## LiVO$_2$ [#141]
r²SCAN results
magnetization M: 0.0 μ_B/atom

## K$_2$Ge$_2$Cr$_2$O$_7$ [#1]
PBE+U results
magnetization M: 0.0 μ_B/atom

## PbCaRu$_2$O$_6$ [#121], -2% uniaxial strain along [100]
GGA-PBE results
magnetization M: 0.3 μ_B/atom

## CsCl-type PdMn, -1.5% biaxial strain in the (110) plane
DFT-LDA results
magnetization M: 0.0 μ_B/atom

## Co3Cu3Cd2N2 [P-4m2], +2.4% biaxial strain in the (001) plane, other dimensions held
r²SCAN results
magnetization M: 0.3 μ_B/atom

## CoCu [#25], +0.75% biaxial strain in the (001) plane
GGA-PBEsol results
magnetization M: 0.8 μ_B/atom

## HfVTiO$_6$ [#156], at 5 GPa
PBEsol+U results
magnetization M: 0.1 μ_B/atom

## Na$_6$PtV$_2$F$_{18}$ [#1]
PBE+U results
magnetization M: 0.1 μ_B/atom

## LaFe$_3$Si$_2$ [#191]
WC results
remark: not the ground state
magnetization M: 0.6 μ_B/atom

## MnPt$_2$Pd$_9$ [#164], on the lattice of MnPt2Ni9
DFT-LDA results
magnetization M: 0.3 μ_B/atom

## BiRuFe$_2$O$_6$ [#146]
AM05 results
magnetization M: 0.1 μ_B/atom

## AgCu$_3$Mn$_2$F$_{12}$ [#65]
r²SCAN results
magnetization M: 0.3 μ_B/atom

## FeCoNi$_2$ [#65]
rSCAN results
magnetization M: 1.5 μ_B/atom

## TiCr2NbO8 [Cmmm]
DFT-LDA results
magnetization M: 0.4 μ_B/atom

## NiPS3, sheet
GGA-PBEsol results
remark: not the ground state
magnetization M: 0.4 μ_B/atom

## Mn2GaAl2Pb [P4mm]
PW91 results
magnetization M: 0.7 μ_B/atom

## Fe$_9$PtNi$_2$ [#123], at 15 GPa
GGA-PBEsol results
magnetization M: 2.0 μ_B/atom

## BiFeO$_3$ [#161], -1% biaxial strain in the (0001) plane
WC results
remark: not the ground state
magnetization M: 0.6 μ_B/atom
experiment: BiFeO3 (perovskite): saturation moment per atom = 0.01 μB (in a saturating field, 5 K, weak ferromagnetism of canted antiferromagnet, epitaxial film, SQUID magnetometry)

## Sr$_2$TiMnO$_6$ [#225], +2.4% biaxial strain in the (001) plane
DFT-LDA results
magnetization M: 0.3 μ_B/atom

## FeGe2 [Fmmm], +1% biaxial strain in the (110) plane
GGA-PBE results
magnetization M: 0.0 μ_B/atom

## CaLu$_2$FeO$_6$ [#148]
GGA-PBEsol results
magnetization M: 0.2 μ_B/atom

## MnCoPt3Ni3 [P-4m2]
GGA-PBEsol results
magnetization M: 1.1 μ_B/atom

## CoFe$_2$O$_4$ [#227], +1.5% biaxial strain in the (001) plane, other dimensions held
LAK results
magnetization M: 1.9 μ_B/atom
experiment: unstrained CoFe2O4 (Fd-3m): saturation moment per atom = 0.524 μB (extrapolated to 0 K and infinite field)

## Na$_2$ScCoF$_7$ [#12]
PBE+U results
magnetization M: 0.0 μ_B/atom

## MoVSe$_4$ [#65]
r²SCAN+rVV10 results
magnetization M: 0.3 μ_B/atom

## LiNiNbO$_4$ [#95]
PBE+U results
magnetization M: 0.3 μ_B/atom

## CuNi$_5$F$_{12}$ [#65]
r²SCAN results
magnetization M: 0.1 μ_B/atom

## Cr$_6$CoCu [#187]
WC results
magnetization M: 0.1 μ_B/atom

## Fe$_3$PdPtNi [#99]
optB88-vdW results
remark: not the ground state
magnetization M: 1.7 μ_B/atom

## BaMnSb2 [I4/mmm], +5.4% shear strain between [110] and [001]
vdW-DF-cx results
remark: not the ground state
magnetization M: 1.0 μ_B/atom

## B2 CoFe, at 15 GPa
GGA-PBEsol results
magnetization M: 2.2 μ_B/atom
experiment: CoFe (CuZn type, Pm-3m) at ambient pressure: saturation moment per atom = 2.35 μB (0 K, ordered state)

## AgCu3Co2Sn2 [R3m]
GGA-PBEsol results
magnetization M: 0.1 μ_B/atom